First-principles data

Ag1 As1 Ga2 Se2 (No. 119) / BEEF-vdW (remark: without LO-TO splitting) / highest optical phonon frequency at Γ 257 cm^-1